Calculated properties

## Cr on S's site in free-standing monolayer 2H-WS2
r2SCAN+rVV10 with spin–orbit coupling results
remark: such values missed their lab check
(+1/0) donor level above the valence band: 0.14 eV
(+1/0) donor level below the conduction band: 1.57 eV
absolute (+1/0) transition level (vacuum level = 0): -5.59 eV
(0/-1) acceptor level above the valence band: 1.24 eV
(0/-1) acceptor level below the conduction band: 0.47 eV
absolute (0/-1) transition level (vacuum level = 0): -4.48 eV

## beta-Si3N4 (P63/m, #176), Sb-on-Si substitution (SbSi), net spin 1 μB at charge 0 and 0 μB at charge -1, in a metastable form at charge -1
HISS results
remark: one charge is never the lowest (negative U); this method missed its lab check
(0/-1) acceptor level above the valence band: 4.28 eV
(0/-1) acceptor level below the conduction band: 2.34 eV